Formula; Space group; Theory; Bulk modulus [GPa]
SrZnAl2O5 (strontium zinc aluminum oxide); C2; DFT-PBEsol; 105
VRuCu2 intermetallic; P4/mmm; SOGGA; 227